Calculated properties

According to optB86b-vdW on r²SCAN geometries, osmium incorporated on the tantalum sublattice (OsTa) in Ta4N5 in I4/m, #87 (rich limits set by the pure elements or spontaneous vacancies, ignoring other compounds) (remark: not checked against measurements) has a solution energy of Os under Ta-rich conditions, relative to bulk Os of 4.68 eV and a solution energy of Os under N-rich conditions, relative to bulk Os of 2.12 eV.
According to RPBE on r²SCAN geometries, osmium incorporated on the tantalum sublattice (OsTa) in tantalum mononitride (TaN) in P-6m2, #187 (rich limits set by the pure elements or spontaneous vacancies, ignoring other compounds) (remark: not checked against measurements) has a solution energy of Os under Ta-rich conditions, relative to bulk Os of 4.55 eV and a solution energy of Os under N-rich conditions, relative to bulk Os of 2.66 eV.
At the optB86b-vdW on r²SCAN geometries level, interstitial Cr in HfB2 in P6/mmm (remark: not checked against measurements; may not be converged with the cell's size; it pushes an atom of B off its site) shows a heat of solution of Cr from bulk chromium of 9.87 eV.
At the PBEsol on r²SCAN geometries level, an excess Pt atom in non-crystalline MoN (relaxed from the largest voids, mean over sites) (remark: not checked against measurements; a learned potential made the glass; an estimate, as the glass settled further at some sites) shows a heat of solution relative to bulk Pt of 0.52 eV.
At the PBEsol on r²SCAN geometries level, W on Ti's site in TiSi in Pnma (remark: not checked against measurements) shows a dissolution energy of W with elemental bulk W and Ti as reference states of 1.45 eV.
At the r²SCAN level, N trapped at a vacancy of Si in titanium disilicide (TiSi2) in Cmcm, #63 (the lowest of the inequivalent Si sites, N next to 3 Si and 2 Ti, including the vacancy's formation, N taken from NH3 with release of H2, removed Si referred to the pure element) (remark: not checked against measurements) shows a heat of solution without zero-point correction of 2.22 eV and a zero-point-corrected energy of solution ΔE_sol of 1.81 eV.
According to RPBE on r²SCAN geometries, Ca on Re's site in Re in P63/mmc (remark: not checked against measurements; may not be converged with the cell's size) has a heat of solution of Ca from bulk calcium of 4.11 eV.
According to r²SCAN, Ca on Co's site in CoSi2 in Fm-3m (remark: not checked against measurements) has a dissolution energy of Ca with elemental bulk Ca and Co as reference states of 4.66 eV.
At the r²SCAN level, an excess Mo atom in non-crystalline TeO2 (charge +3, Fermi level at mid-gap, mean over cells' lowest sites) (remark: not checked against measurements; a learned potential made the glass) shows a heat of solution relative to bulk Mo of -1.18 eV and a solution energy relative to an isolated Mo atom of -6.79 eV.
At the PBEsol on r²SCAN geometries level, sodium at an interstitial site (Na_i) in niobium subnitride (Nb2N) in P-31m, #162 (remark: not checked against measurements) shows a heat of solution of Na from bulk sodium of 7.79 eV.
According to rev-vdW-DF2 on r²SCAN+rVV10 geometries, one Kr atom in amorphous ZrSiO4 network (at one cell's lowest site, centred 1.82 Å from the nearest atom of the undisturbed glass, closest contact Kr to O 2.80 Å) (remark: not checked against measurements; a learned potential made the glass; bonds of the glass change) has an E_sol (vs. free gas, < 0 if bound) of 0.60 eV.
According to RPBE on r²SCAN geometries, vanadium incorporated on the silicon sublattice in nickel disilicide (NiSi2) in Fm-3m, #225 (rich limits set by the pure elements or spontaneous vacancies, ignoring other compounds) (remark: not checked against measurements) has a solution energy of V under Ni-rich conditions, relative to bulk V of -0.16 eV and a solution energy of V under Si-rich conditions, relative to bulk V of 0.31 eV.
At the rev-vdW-DF2 on r²SCAN+rVV10 geometries level, one Cl2 molecule in amorphous GeSe2 network (at one cell's lowest site, centred 3.25 Å from the nearest atom of the undisturbed glass, closest contact Cl to Se 2.69 Å) (remark: not checked against measurements; a learned potential made the glass; for the intact gas, which may also react with the glass; the gas is partly an ion, which semilocal DFT favours) shows an E_sol (vs. free gas, < 0 if bound) of -0.84 eV.
According to r²SCAN, cobalt at an interstitial site (Co_i) in hafnium monocarbide (HfC) in Fm-3m, #225 (remark: not checked against measurements) has a heat of solution of Co from bulk cobalt of 5.81 eV.
According to RPBE on r²SCAN geometries, Fe on Pt's site in PtAl2 in Fm-3m (remark: not checked against measurements) has a dissolution energy of Fe with elemental bulk Fe and Pt as reference states of 2.63 eV.
At the HSE06 on r²SCAN geometries level, an excess Sn atom in non-crystalline Ta3N5 (charge +4, Fermi level at mid-gap, mean over cells' lowest sites) (remark: not checked against measurements; a learned potential made the glass) shows a solution energy relative to an isolated Sn atom of -4.82 eV.